DFT results

Crystal & Symmetry & Case & Functional & Isotropic surface stress f (tensile positive) [N/m] \\
\hline
tetragonal Sr₅Ge₃ & I4/mcm & (101)-oriented surface, half a layer of Sr termination above Sr and Ge & r2SCAN & 0.5 \\